Crystal & Symmetry & Theory & Calculated electronic band gap [eV] \\
\hline
LiAl(CN2)2 & C2/m & DFT-HSE06 & 4.75 \\
Ti5Sn2S12 & C2/m & DFT-HSE06 & 0.37 \\
BaZnF4 & Cmc21 & DFT-HSE06 & 7.16 \\
CsIr2As2 & I4/mmm & DFT-r2SCAN & 0.00 \\
LaBe2P2 & I4/mmm & DFT-r2SCAN & 0.00 \\
BaAgAs & P63/mmc & DFT-HSE06 & 0.59 \\
Na2PdAs2 & Cmcm & DFT-HSE06 & 0.81 \\
RuOsTe4 & P2/m & DFT-HSE06 & 1.04 \\